Computed values

* a perfect crystal of bcc Mo, pulled normal to (112) at 0 K with the lateral lattice held and no shear, in its smallest cell, which allows no slip, tension positive: DFT-PBEsol normal stress (at 18% strain) 39.9 GPa, normal stress (at 21% strain) 41.9 GPa, normal stress (at 24% strain) 43.4 GPa, normal stress (at 27% strain) 44.5 GPa, normal stress (at 30% strain) 45.1 GPa, normal stress (at 33% strain) 45.5 GPa
* fluorine at the Σ5 [001](210) symmetrical tilt grain boundary in fcc copper, solute coverage of 1.17 nm⁻²: RPBE (remark: the same calculation in r2SCAN missed its lab check) segregation energy from its most stable site in bulk Cu (negative if bound) (most stable site) -0.97 eV
* gas-phase dissociative electron attachment e⁻ + Ru(allyl)Br(CO)2 → RuBr(CO)2⁻ + allyl: ωB97M-V//ωB97X-D3(BJ) (remark: not checked against measurements) thermochemical threshold energy at 0 K -0.24 eV
* AlN with dual cation substitution by Zn (12.5%) and Hf (12.5%) in the layered-hexagonal (h-BN-type) phase, layers held planar, zero external stress, random alloy modelled by one Al36Zn6Hf6N48 SQS: DFT-PBEsol (remark: the same calculation in HSE06 missed its lab check) calculated band gap (counting any defect levels) 1.25 eV